Simulation summary

* the reaction IrF6* → IrF5* + F* on Ir(211): rev-vdW-DF2 (remark: this method missed its lab check) activation energy from the adsorbed reactant 0.00 eV, transition-state energy relative to the gas-phase reactant -2.92 eV
* Ti(NH3)I2* fragmentation step giving TiI2* + NH3* on a TiN(100) slab with an N/Ti mixed termination: optB88-vdW//rev-vdW-DF2 (remark: the same calculation in rev-vdW-DF2 missed its lab check) activation energy from the adsorbed reactant 0.17 eV
* reaction Pt(CO)2* → Pt(CO)* + CO* on Si-terminated PtSi(011) (axes b < a < c): RPBE//rev-vdW-DF2 activation energy from the adsorbed reactant 0.75 eV
* the reaction CH3CHCH* → CH3CCH* + H* on Si-terminated NiSi2(111): optB88-vdW//rev-vdW-DF2 (remark: the same calculation in rev-vdW-DF2 missed its lab check) activation energy from the adsorbed reactant 1.42 eV
* decomposition of surface-bound CHCHCHCHCCHC to surface-bound CCHCHCHCCHC and hydrogen adatom on Ru(10-11): optB88-vdW//rev-vdW-DF2 (remark: the same calculation in rev-vdW-DF2 missed its lab check) activation energy from the adsorbed reactant 0.32 eV
* cyclo[CH2CH2CHCHCH](ad) → HCp(ad) + H(ad) on Al3Ti(110) (Al-terminated): r²SCAN+rVV10//rev-vdW-DF2 (remark: the same calculation in rev-vdW-DF2 missed its lab check) activation energy from the adsorbed reactant 1.03 eV
* the reaction C2H2* → CHC* + H* on N-terminated ε-TaN(10-11): r²SCAN+rVV10//rev-vdW-DF2 (remark: the same calculation in rev-vdW-DF2 missed its lab check) activation energy from the adsorbed reactant 1.40 eV, transition-state energy relative to the gas-phase reactant -2.56 eV
* the reaction OH* → H* + O* on Al-terminated RuAl(100): optB88-vdW//rev-vdW-DF2 (remark: the same calculation in rev-vdW-DF2 missed its lab check) activation energy from the adsorbed reactant 0.99 eV
* reaction Al(dmap)(CH3)* → Al(CH3)* + dmap* on Cu(111), dmap: 1-dimethylamino-2-propoxide: rev-vdW-DF2 (remark: this method missed its lab check; the saddle has no imaginary mode on a rigid slab; DFT didn't follow the whole path) activation energy from the adsorbed reactant 1.53 eV
* the reaction Mo(N(CH3)2)4(NH)* → Mo(N(CH3)2)3(NH)* + N(CH3)2* on Mo/N-terminated β-Mo2N(001): optB88-vdW//rev-vdW-DF2 (remark: the same calculation in rev-vdW-DF2 missed its lab check) activation energy from the adsorbed reactant 0.28 eV
* decomposition of surface-bound CH3CCH to surface-bound CH2CCH and hydrogen adatom on Rh(211): optB88-vdW//rev-vdW-DF2 (remark: the same calculation in rev-vdW-DF2 missed its lab check) activation energy from the adsorbed reactant 0.66 eV, transition-state energy relative to the gas-phase reactant -2.29 eV
* the reaction NH3* → NH2* + H* on Mo(110) precovered with 1.8 CH2CHCH2 per nm², 1.12 nm² cell: RPBE//rev-vdW-DF2 activation energy from the adsorbed reactant 0.77 eV, reverse Ea relative to isolated adsorbed products 1.62 eV, coverage-induced shift of the transition-state energy from its clean-surface value, both relative to the gas phase 0.05 eV